According to ωB97M(2)//PBE0-D3(BJ), the gas-phase reaction InH2(vinyl) → InH + C2H4 (remark: not checked against measurements) has a single-step enthalpy barrier at 298 K of 230.4 kJ mol⁻¹.
According to PW6B95-D3(BJ)//ωB97X-D3(BJ), the gas-phase silylation TiBr4 + Si2Cl6 → Ti(SiCl3)Br3 + SiBrCl3 (remark: not checked against measurements) has a ΔH‡ (298 K, singlet path, vs. separated reactants) of 185.5 kJ mol⁻¹.
At the r²SCAN-D4//ωB97X-D3(BJ) level, the gas-phase reaction Ta((CH₃)₃CN)(N(CH₃)₂)3 + NH₃ → Ta((CH₃)₃CNH)(N(CH₃)₂)3(NH₂) (remark: not checked against measurements) shows a ΔH‡ (298 K, singlet path, vs. separated reactants) of 41.4 kJ mol⁻¹.
At the PBE0-D3(BJ) level, the gas-phase reaction WO2Br2 + H2 → WO2HBr + HBr (remark: not checked against measurements) shows a one-step activation enthalpy at 298 K relative to the separated reactants of 136.5 kJ mol⁻¹ and an activation entropy at 298 K and 1 bar for a single step, relative to separated reactants of -108 J/(mol K).